Computed values

r2SCAN meta-GGA predicts that Ag1 Hf2 Pt3 [P4mm, No. 99] has an interband ε2 (0.5 eV) of 17, an interband ε2 (0.75 eV) of 11, an interband ε2 (1 eV) of 15, an interband ε2 (1.25 eV) of 18, an interband ε2 (1.5 eV) of 12 and an interband ε2 (2 eV) of 7.2.
r2SCAN meta-GGA gives Ca3 Cu2 Si3 [Cmcm, No. 63] an interband ε2 (3 eV) of 8.4 and an interband ε2 (5 eV) of 7.0.
r2SCAN meta-GGA predicts that Ge2 Y1 Zn2 [Cmcm, No. 63] has an interband ε2 (0.5 eV) of 59, an interband ε2 (0.75 eV) of 43, an interband ε2 (1 eV) of 28, an interband ε2 (1.25 eV) of 27, an interband ε2 (1.5 eV) of 23 and an interband ε2 (2 eV) of 26.
r2SCAN meta-GGA gives Y3Pd12Sb [P4/mmm] an interband ε2 (3 eV) of 19 and an interband ε2 (5 eV) of 9.2.
r2SCAN meta-GGA predicts that As1 P2 Y3 [P-3m1, No. 164] has an interband ε2 (3 eV) of 9.3 and an interband ε2 (5 eV) of 8.9.
r2SCAN meta-GGA predicts that C1 Ta1 Ti2 Zn1 [P4/mmm, No. 123] has an interband ε2 (0.5 eV) of 17, an interband ε2 (0.75 eV) of 22, an interband ε2 (1 eV) of 20, an interband ε2 (1.25 eV) of 19, an interband ε2 (1.5 eV) of 21 and an interband ε2 (2 eV) of 23.
r2SCAN meta-GGA gives Ni3Ge2 [Cmcm] an interband ε2 (3 eV) of 13 and an interband ε2 (5 eV) of 12.
r2SCAN meta-GGA predicts that As2 Ca4 N1 [I4/mmm, No. 139] has an interband ε2 (0.5 eV) of 23, an interband ε2 (0.75 eV) of 11, an interband ε2 (1 eV) of 8.9, an interband ε2 (1.25 eV) of 4.8, an interband ε2 (1.5 eV) of 1.9 and an interband ε2 (2 eV) of 0.17.
r2SCAN meta-GGA gives Ti5NbAl4 [P4/mmm] an interband ε2 (3 eV) of 14 and an interband ε2 (5 eV) of 8.1.
r2SCAN meta-GGA gives Al4 Sc1 Zr1 [F-43m, No. 216] an interband ε2 (0.5 eV) of 38, an interband ε2 (0.75 eV) of 29, an interband ε2 (1 eV) of 32, an interband ε2 (1.25 eV) of 34, an interband ε2 (1.5 eV) of 36 and an interband ε2 (2 eV) of 37.
r2SCAN meta-GGA predicts that Nb3 Ta8 [C2/m, No. 12] has an interband ε2 (0.5 eV) of 34, an interband ε2 (0.75 eV) of 11, an interband ε2 (1 eV) of 8.1, an interband ε2 (1.25 eV) of 8.7, an interband ε2 (1.5 eV) of 8.5 and an interband ε2 (2 eV) of 7.6.
r2SCAN meta-GGA gives Ga1 Mg2 Ti1 [P4/mmm, No. 123] an interband ε2 (3 eV) of 12 and an interband ε2 (5 eV) of 11.
r2SCAN+rVV10 gives Bi1 Sb1 Te2 [P3m1, No. 156] an interband ε2 (0.5 eV) of 5.7, an interband ε2 (0.75 eV) of 4.6, an interband ε2 (1 eV) of 8.0, an interband ε2 (1.25 eV) of 16, an interband ε2 (1.5 eV) of 22 and an interband ε2 (2 eV) of 48.
r2SCAN meta-GGA predicts that Ag1 Rh2 Y2 [P4/mbm, No. 127] has an interband ε2 (0.5 eV) of 20, an interband ε2 (0.75 eV) of 27, an interband ε2 (1 eV) of 29, an interband ε2 (1.25 eV) of 30, an interband ε2 (1.5 eV) of 29 and an interband ε2 (2 eV) of 25.
r2SCAN meta-GGA predicts that Pb1 Se2 Ta1 [P-6m2, No. 187] has an interband ε2 (3 eV) of 9.8 and an interband ε2 (5 eV) of 12.
r2SCAN meta-GGA gives HfPd2Au6 [C2/m] an interband ε2 (0.5 eV) of 73, an interband ε2 (0.75 eV) of 43, an interband ε2 (1 eV) of 32, an interband ε2 (1.25 eV) of 27, an interband ε2 (1.5 eV) of 26 and an interband ε2 (2 eV) of 19.
r2SCAN meta-GGA gives Sn1 Ti1 Y1 [P4/nmm, No. 129] an interband ε2 (0.5 eV) of 16, an interband ε2 (0.75 eV) of 16, an interband ε2 (1 eV) of 20, an interband ε2 (1.25 eV) of 23, an interband ε2 (1.5 eV) of 17 and an interband ε2 (2 eV) of 17.
r2SCAN meta-GGA predicts that Al4 Au3 Ca2 Sn1 [P-4m2, No. 115] has an interband ε2 (3 eV) of 13 and an interband ε2 (5 eV) of 4.6.
r2SCAN meta-GGA predicts that Y4AsPSe2 [P2/m] has an interband ε2 (0.5 eV) of 3.8, an interband ε2 (0.75 eV) of 2.7, an interband ε2 (1 eV) of 6.6, an interband ε2 (1.25 eV) of 3.2, an interband ε2 (1.5 eV) of 1.7 and an interband ε2 (2 eV) of 1.0.
r2SCAN meta-GGA predicts that In1 Rh2 W1 [P4/mmm, No. 123] has an interband ε2 (3 eV) of 17 and an interband ε2 (5 eV) of 12.
r2SCAN meta-GGA predicts that Cu1 Ge1 Ir1 Rh1 [F-43m, No. 216] has an interband ε2 (0.5 eV) of 13, an interband ε2 (0.75 eV) of 17, an interband ε2 (1 eV) of 24, an interband ε2 (1.25 eV) of 24, an interband ε2 (1.5 eV) of 25 and an interband ε2 (2 eV) of 18.
r2SCAN meta-GGA predicts that C2 Se1 Te3 Y6 [C2/m, No. 12] has an interband ε2 (0.5 eV) of 6.4, an interband ε2 (0.75 eV) of 10, an interband ε2 (1 eV) of 6.4, an interband ε2 (1.25 eV) of 4.6, an interband ε2 (1.5 eV) of 2.9 and an interband ε2 (2 eV) of 7.4.
r2SCAN meta-GGA predicts that Au4 In7 Mg3 [C2/m, No. 12] has an interband ε2 (3 eV) of 7.2 and an interband ε2 (5 eV) of 2.3.
r2SCAN meta-GGA gives Fe1 Hf1 Mn1 [Imma, No. 74] an interband ε2 (0.5 eV) of 54, an interband ε2 (0.75 eV) of 49, an interband ε2 (1 eV) of 30, an interband ε2 (1.25 eV) of 28, an interband ε2 (1.5 eV) of 26 and an interband ε2 (2 eV) of 30.